DFT results

According to GGA-PBE, TiZrHfGeO8 (No. 82) (remark: doubtful: it includes the strain energy of another functional's geometry) has an E_mix (ref. HfZrTi2O8 and HfZrGe2O8, both I-4) of -7.742 meV per atom.